Calculated properties

Crystal; Case; Theory; Remark; Log10 of the forward rate constant in s⁻¹ (200 °C); Log10 of the forward rate constant in s⁻¹ (300 °C); Log10 of the forward rate constant in s⁻¹ (400 °C)
reaction Ir(cod)(Cp)* → Ir(cyclo[CCHCHCHCH])(cod)* + H* on Ir(211) precovered with 7.7 NH per nm²; 1.82 nm² cell, cod: 1,5-cyclooctadiene; harmonic transition-state theory on RPBE//rev-vdW-DF2; "an adsorbate's ring lies on the surface, and has nearly left its metal; may be too fast, as any rise to the separated fragments isn't counted; the reactant is unbound in this method, so this means little"; 13.0; 13.1; 13.1
decomposition of adsorbed HCOOH to adsorbed HCO and adsorbed OH on Mo(321) with 10.8 preadsorbed F atoms per nm²; 1.11 nm² of surface per periodic cell; harmonic transition-state theory on r²SCAN+rVV10//rev-vdW-DF2; the same calculation in rev-vdW-DF2 missed its lab check on clean surfaces' barriers; 8.5; 9.1; 9.5